DFT (PBEsol) gives Te substituting for Cl (8-fold site) in Cs6OCl4 (R-3c) (1 in 16) an energy of substitution of 3.05 eV.
rSCAN predicts that a 2D slab of Sn$_3$GeS$_5$Se$_3$ (remark: doubtful) has an ionization potential of 6.34 eV.
DFT (PBE) gives InP a formation energy from the elements of -0.24 eV atom⁻¹. In the lab, InP (F-43m) shows a formation enthalpy of -88.7 kJ/mol, or -0.46 eV/atom (298 K).
r2SCAN meta-GGA gives a neutral As vacancy in AlInGa2P3As (Pm) (32-atom cell) (remark: doubtful) a net spin magnetisation per cell of 0.380 μB and a maximum spin magnetic moment on a single atom of 0.043 μB.
DFT (PBE) gives elpasolite Cs2NaYF6 (Fm-3m) a lattice parameter a of 9.190 angstrom. As measured, it has a = 9.056 Å (cubic elpasolite).
rSCAN predicts that an ordered Ga$_{0.5}$Al$_{0.5}$N(110) slab (#123) (8.3-Å-thick slab) (remark: doubtful: it includes the strain energy of another functional's geometry) has an E$_{surf}$ of 1.27 J m-2.
DFT-LDA gives an ordered Si$_{0.5}$Ge$_{0.25}$Sn$_{0.25}$(11$\bar{2}$0) slab (#160) (8.1 Å slab, dangling bonds saturated with H) (remark: doubtful: it includes the strain energy of another functional's geometry) a surface energy referenced to the bulk and molecular H$_2$ of 0.019 J m-2.
DFT (PBEsol) gives epsilon-TiH$_2$ (#139) a density of states N(E) averaged over approximately E$_F$ ± 0.2 eV of 0.381 states/eV per atom.
PET-MAD-S 1.6+D3(BJ) (machine-learned potential) gives TiSn$_4$S$_{10}$ (#12) a lowest zone-centre optic mode frequency (negative when imaginary) of -26.83 1/cm.
DFT (PBE) predicts that a (010)-cut slab of TiSi (~13 Å thick, outermost Ti replaced by Ta) has a density of states N(E) averaged over approximately E$_F$ ± 0.2 eV of 0.691 states/eV per atom.
DFT (PBEsol) gives a neutral Mo vacancy in NbMoCr2Al2C2 (P3m1) (32-atom cell) (remark: doubtful: the average over energy may be far from the value at the Fermi level itself, and can even change the other way) a density of states N(E) averaged over approximately E$_F$ ± 0.4 eV of 0.571 states/eV per atom.
DFT (PBE) gives an ordered PtGe$_{0.5}$Si$_{0.5}$(010) slab (#11) (3.6-Å-thick slab) a density of states N(E) averaged over approximately E$_F$ ± 0.2 eV of 0.598 states/eV per atom.
HSE06@PBE gives the (110) surface of SnSiO4 (I41/amd) (4.6 Å film) a conduction band minimum below the vacuum level of 5.93 eV.
PBE+D3(BJ) predicts that a 2D slab of ordered Bi$_2$Se$_{0.5}$Te$_{2.5}$ (#6) (2L) has an energy of cleavage of 0.44 J m-2.
PBE0@PBE gives an YAlO$_3$(11$\bar{2}$0) slab (#167) (10.5-Å-thick slab) a theoretical E$_{gap}$ of 6.53 eV.
MACE-MPA-0 (machine-learned potential) gives Sn incorporated on the In sublattice (SnIn) in CuAu-type In$_{0.5}$Ga$_{0.5}$P (sublattice concentration 1/8) an energy of substitution of 0.62 eV.